MgMoTeO6 (P21212) by HSE06 → band gap by HSE06 4.19 eV